First-principles data

Formula & Symmetry & Case & experimental value & Theory & Remark & Result \\
\hline
lithium nickel oxide & C2/m & temperature: 300 & - & Boltzmann equation in r2SCAN+U & - & average frequency-normalised phonon broadening at 300 K from r2SCAN+U Boltzmann transport calculations 2.19 %; proportion of κ$_{lat}$ due to intermode phonon tunnelling at 300 K (Boltzmann transport, r²SCAN+U) 2.03 % \\
KSn3RuF3 & Pm-3m & - & - & r2SCAN+rVV10, calibrated & - & ¹¹⁹Sn isomer shift 2.75 mm/s \\
thallium gallium telluride & I4/mcm & (100) face & - & r²SCAN & - & surface energy per unit area 0.19 J/m2 \\
SnGeSi2 & I-42d & temperature: 300 & - & r²SCAN & - & c-axis lattice thermal conductivity at 300 K from the Boltzmann transport equation with r2SCAN 50.64 W m⁻¹ K⁻¹; lattice thermal conductivity enhancement on isotopic purification at 300 K (r2SCAN) 28.7 % \\
BePt$_3$Th & P4mm & - & - & PBEsol & - & heat of formation -1.01 eV per atom \\
BaKAs & F$\bar{4}$3m & - & - & HSE06 & - & computed E$_{gap}$ 1.58 eV \\
Al$_2$MgSc & P3m1 & - & - & r²SCAN & - & electrical resistivity of a square nanowire 8 nm wide at 300 K (r2SCAN, with any SOC correction) 48.3 μΩ cm; r2SCAN Drude scattering time τ of electrons at 300 K, including any SOC correction 12.3 fs; electrical resistivity due to phonon scattering at 77 K in the Ziman approximation, using r2SCAN with any correction for spin-orbit interaction 4.73 μΩ cm; Drude plasma frequency from r2SCAN, SOC-corrected where applicable 3.22 eV; temperature coefficient of the phonon-limited resistivity at 300 K (r2SCAN, with any spin-orbit correction) 0.379 % per K; resistivity anisotropy ρ$_{max}$/ρ$_{min}$ (r2SCAN, with any spin-orbit correction) 2.12 \\
TaCuAg$_2$Te$_4$ & P$\bar{4}$2m & temperature: 300 & - & derived from AMSET without the carriers' screening of phonons (r2SCAN's bands fitted to HSE06's, with spin-orbit coupling), and from the phonons' Boltzmann equation (r2SCAN) & - & figure of merit zT at 600 K and optimal electron doping, with κ$_l$ scaled from its 300 K value 0.67 \\
Bi$_2$CaO$_6$ & P4$_2$/mnm & temperature: 300, grain: 50 & - & Boltzmann equation in r2SCAN & without scattering by electrons & orientation-averaged phonon thermal conductivity at 300 K from r²SCAN Boltzmann transport calculations 8.57 W m⁻¹ K⁻¹; lowest directional κ$_L$ at 300 K (r2SCAN, phonon BTE) 8.20 W m⁻¹ K⁻¹; κ$_L$,max/κ$_L$,min at 300 K (r2SCAN, BTE) 1.07; r2SCAN orientationally averaged lattice thermal conductivity κ$_{lat}$ for 50 nm grains at 300 K 4.4 W m⁻¹ K⁻¹ \\
21R hexagonal perovskite Mn$_5$Ca$_2$Ba$_7$O$_{20}$ & - & - & - & r²SCAN & - & max. atomic moment 2.43 μ_B; saturation magnetization 0.00 T; lowest energy among non-FM spin configurations, referenced to FM -21 meV per magnetic atom \\
Bi3Rh3O11 & Pn-3 & (111) surface & - & PBEsol & - & work function Φ 5.12 eV \\
AgRhMg$_2$ & Fm$\bar{3}$m & - & - & PBEsol & - & heat of formation -0.34 eV per atom \\
Pt2HfS4 & I41/a & - & - & r2SCAN+rVV10 & - & volume 17.7 Å³/atom \\
GaZnPS & R3m & - & - & DD-r2SCANH with spin-orbit coupling & - & computed E$_{gap}$ 2.99 eV \\
Ge$_3$W$_4$S$_{11}$ & P$\bar{3}$ & - & - & r2SCAN+rVV10 & - & electron effective mass in the lightest direction 0.33 m₀; electron effective mass in the heaviest direction 26.99 m₀; CB to CB+1 separation ΔE at the CBM k-point 0.70 eV; smallest vertical gap to the next band up among states near the conduction band edge 0.10 eV; splitting between the spin-up and spin-down conduction band minima 0.00 eV; minimum eigenvalue of the hole effective-mass tensor 0.49 m₀ \\
Mo$_3$FeCa$_2$O$_{12}$ & C2/c & - & - & r2SCAN+U & - & density 4.61 g/cm³; energy relative to competing phases 28 meV per atom \\
ordered Cs$_2$Cd$_{0.5}$Zn$_{0.5}$Sn & P4$_2$/m & - & - & r2SCAN+rVV10 & - & density 4.36 g/cm³; energy relative to competing phases 48 meV per atom; E$_{coh}$ 1.87 eV per atom \\
Ga$_2$ZnON$_2$ & P3m1 & - & - & HSE06 & - & computed E$_{gap}$ 2.13 eV \\
CsBaSr2 & Fm-3m & - & - & r2SCAN+rVV10 & - & density 2.75 g/cm³; energy relative to competing phases 188 meV per atom; E$_{coh}$ 1.55 eV per atom; DOS at E$_F$ 1.16 per eV per atom \\
Pd4ZnAl3 & R3 & (11-23) surface & - & r²SCAN & - & surface energy per unit area 1.50 J/m2 \\
lithium iodide & I4/mmm & - & LiI (rock salt, Fm-3m): band gap = 6.1 eV (mostly low-temperature values) & G0W0 with spin-orbit coupling & - & computed E$_{gap}$ 5.40 eV \\
Nb$_2$Ti$_3$B$_2$ & Cmmm & - & - & r²SCAN & - & heat of formation -0.43 eV per atom \\
Sn$_4$BiPTe$_4$ & Pnma & - & - & r²SCAN & - & shear modulus 12 GPa; E 31 GPa \\
Ta$_2$ZrC$_3$ & Immm & - & - & r²SCAN & - & heat of formation -0.81 eV per atom \\
Ba$_4$Bi$_2$Cd$_2$O$_{12}$ & Cm & - & - & r²SCAN & - & volume 16.4 Å³/atom \\
Ga$_8$Pt$_9$Ca$_2$ & R$\bar{3}$m & - & - & r²SCAN & - & heat of formation -0.78 eV per atom \\
SrAl2O(BO3)2 & R32 & - & - & r²SCAN & - & ion-clamped dielectric constant 2.37; frequency of the lowest-lying optic mode at the zone centre 27 cm⁻¹; highest Γ-point phonon frequency including LO–TO splitting 1407 cm⁻¹ \\
HfCuTlS$_3$ & Pnma & - & - & r²SCAN & - & κ$_L$ along the highest-κ direction at 300 K (r2SCAN, BTE) 1.78 W m⁻¹ K⁻¹ \\
PbRaF$_6$ & R$\bar{3}$ & - & - & r²SCAN & - & electronic part of the relative permittivity at the r²SCAN level 2.57 \\
NaLiSi2 & C2/c & - & - & r²SCAN & - & bulk modulus 25 GPa \\
Cs3Ca2Mo2O8(AsO4) & C2/c & - & - & r²SCAN & - & volume 18.6 Å³/atom \\
Mo$_2$WZn$_2$O$_8$ & Cmc2$_1$ & - & - & HSE06 & - & computed minimum direct band gap 2.82 eV; computed band gap including spin-orbit coupling 2.79 eV; density 7.36 g/cm³; energy relative to competing phases -10 meV per atom \\